Computed values

KLa2NbO6 in C2/m / DFT (r2SCAN) / specific heat cv at 298 K 0.402 J/(g K)
TlC3H2Se in P-1, electrons / r²SCAN with spin–orbit coupling / peak τ-scaled power factor σS²/τ at 300 K 10 ×10¹⁰ W/(m K² s) / peak τ-scaled power factor σS²/τ at 600 K 26 ×10¹⁰ W/(m K² s) / peak τ-scaled power factor σS²/τ at 900 K 36 ×10¹⁰ W/(m K² s)